First-principles data

| formula | symmetry | case | theory | result |
|---|---|---|---|---|
| Pb2ZnNpO6 | P21/c | 237Np Mössbauer spectrum | r²SCAN | isomeric shift of Np referred to NpAl2 -60 mm/s |
| Pd3PtGe2 | Ibam | - | HSE | calculated band gap 0.00 eV |
| Ni6VTi | P-6m2 | - | r²SCAN | mean V spin moment together with the spin it induces in its surroundings 0.93 μB |
| C10H14B2Cl4MnN2O4 | P-1 | - | r2SCAN+rVV10 | C44 24.5 GPa; C55 8.4 GPa; C66 8.8 GPa; C14 -2.7 GPa; C15 -0.7 GPa; C16 2.7 GPa |
| Sr2Na4GeP4 | Cc | - | r2SCAN+rVV10 | electron eff. mass (3° off the (100) normal) 0.24 m0; electron mass parallel to the b-axis 0.25 m0; electron effective mass in a direction tilted 3 degrees from the c axis 0.52 m0 |
| CuPd2Sc | P4/mmm | - | r²SCAN | asymmetry parameter η of the Cu EFG tensor 0.00; absolute value of the nuclear quadrupole coupling constant of copper 14.4 MHz; Cu NQR frequency ν_NQR (highest line) 7.22 MHz |
| Co5Ta | Cmmm | - | r²SCAN | Ta-projected spin moment magnitude from a calculation with spin-orbit coupling 0.30 μB; total spin mag. moment incl. SO coupling 6.44 μB per formula unit |
| C30H22 | P-1 | - | r2SCAN+rVV10 | formation energy per atom 0.02 eV per atom |
| VPdAu | I4mm | - | r²SCAN | mean Bader basin volume V_Bader of V 10.7 Å^3; mean Bader basin volume V_Bader of Pd 17.0 Å^3; mean Bader basin volume V_Bader of Au 18.9 Å^3 |
| RhCrO4 | Cmmm | - | r2SCAN+U | main component Vzz of the EFG tensor at Cr -4.58 ×10²¹ V/m²; asymmetry parameter η of the Cr EFG tensor 0.38; absolute value of the nuclear quadrupole coupling constant of chromium 16.6 MHz; Cr NQR frequency ν_NQR (highest line) 8.49 MHz; main component Vzz of the EFG tensor at Rh -9.31 ×10²¹ V/m²; asymmetry parameter η of the Rh EFG tensor 0.37 |
| GaCr2 | I4/mmm | - | r²SCAN | d ln μ/d ln V of the magnetic moment μ 1.62; bulk modulus B 99.8 GPa |
| (H3O)Ag(HSO4)2 | P21/c | - | r2SCAN+rVV10 | energy separation ΔE to the next valence band 0.00 eV |
| AlGa4Pd3La2 | P-4m2 | - | r²SCAN | atomic volume 19.8 A^3/atom |
| K3AsF6Cl2 | C2/m | - | r2SCAN shifted to the HSE06 gap | long-wavelength refractive index 1.44; high-frequency relative permittivity 2.08; index of refraction n for 589 nm light 1.45; long-wavelength Δn 0.011; birefringence at a wavelength of 589 nm 0.012; Abbe number 60 |
| Pt2Mg3Ge3 | Cmcm | - | r²SCAN | resistivity × MFP, worst axis 23.6 ×10⁻¹⁶ Ω m² |
| Sn4Ag4Pr3 | Immm | - | r²SCAN | mean imaginary part of the interband dielectric function from 800 to 2500 nm 21 |